First-principles data

DD-PBE0 on HSE06 geometries run on alpha-quartz GeO2, Ge-site Mg (MgGe), charge +1, spin 3/2, about C2 symmetry, nucleus: O with 1 Ge at 1.75 Å and 1 Mg at 1.90 Å, 3.06 Å from the atom with the most spin, mean of 2 alike (remark: a lower, rearranged state exists; the ground state is unsure) finished: isotropic hyperfine parameter a for ¹⁷O = -12.8 MHz, ¹⁷O dipolar hyperfine coupling T (A∥ = a_iso + 2T) = -25.7 MHz, oxygen-17 quadrupole coupling constant (QCC) = 7.89 MHz, site spin magnetisation (Voronoi-cell integration) = 0.501 electrons